Simulation summary

Calculations on Hg-site Cu (Cu_Hg) in Cd₂HgS₃ (No. 1) (1-in-6 replacement) with r2SCAN+D3(BJ) yield a net spin moment of the cell of 0.954 μB and a largest spin moment on one atom of 0.328 μB. With r²SCAN, we obtain for the (010) surface plane of SrMgAu (No. 62) (slab thickness = 8.9 Å) a mean distance to the nearest neighbour of 2.899 Å, a distance between the film's outermost nuclei of 6.893 Å and a shortest distance between two atoms of 2.740 Å. Calculations on Ta-site Sc (Sc_Ta) in TaPd (No. 129) (1-in-16 replacement) with r²SCAN yield a density of states within about 0.4 eV of the Fermi level of 0.473 states/eV per atom. Calculations on the (001) surface plane of Ta₂Pd (No. 69) (slab thickness = 12.8 Å) with optB88-vdW (remark: doubtful: it includes the strain energy of another functional's geometry) yield a surface energy of 3.4 J/m².